{"formula": "N diffusion along the Σ3 (112)[1-10] symmetric tilt grain boundary in fcc Ir", "xc": "r2SCAN", "remark": "this method missed its lab check", "E_segr vs the solute in its ground-state site in bulk Ir (<0 = bound) [eV]": -0.64}